Simulation summary

Compound  Case  Theory  Remark  Result
α-cristobalite SiO2(101) with 4.9 single silanols per nm²  band of the Si-O stretch of OH bonded to Ru and Si (one mode per cell) at the reacting site after the step O-Ru(EtCp)* + N2H4 → O-Ru(NHNH2)* + EtCpH (earlier: Ru(EtCp)(dmpd) binds at O-H and loses dmpd as Hdmpd; dmpd = 2,4-dimethylpentadienyl), 1.6 nm² cell  r2SCAN+rVV10  the product may have lower forms  mean length of the stretching bonds 1.662 Å; Cartesian force constant between the bond's two atoms (along the bond) 21.2 eV/Å²
β-Si3N4(0001) surface terminated with 6.0 NH2 and 6.0 NH per nm²  band of the Si-N stretch of NH2 bonded to Si (mixed with the motion of the slab's own bonds; 5 modes per cell) at the reacting site before the step Ru(dmbd)(CO)3 → Ru(dmbd)(CO)2* + CO (dmbd = 2,3-dimethylbutadiene), 1.5 nm² cell  PBEsol  -  mean length of the stretching bonds 1.732 Å